Calculated properties

Q: What does SOGGA give for a neutral Ti-on-Te antisite defect (TiTe) (next to 3 Hf) in a sheet of Hf$_2$Te$_6$Ti (supercell size: 27 atoms, reference: pure elements) (remark: doubtful: it includes the strain energy of another functional's geometry)?
A: The defect formation enthalpy ΔH$_f$ is 3.55 eV.

Task: estimate the DFT (PBEsol) result for a neutral Zn-on-La antisite defect (ZnLa) in tetragonal AlLa$_2$Pt$_4$Zn$_3$ (P$\bar{4}$m2) (supercell size: 30 atoms, reference: pure elements).
Answer: defect formation enthalpy ΔH$_f$ 3.05 eV